HfO2 in No. 29, C-Ta pair (C_O–Ta_Hf), charge 0, spin 1/2, on the O site with 3 Hf at a mean 2.10 Å, about C1 symmetry, nucleus: O with 3 Hf at 2.14 to 2.24 Å and 1 Ta at 2.21 Å, 2.74 Å from the atom with the most spin by r2SCAN on HSE06 geometries (remark: this charge is never the stable one; the electron may be partly the host's own; in a test radical the isotropic part was over 25% off the all-electron value) => isotropic ¹⁷O hyperfine constant A_iso -23.3 MHz, anisotropic part b of the ¹⁷O hyperfine interaction (A∥ = a_iso + 2b) -6.30 MHz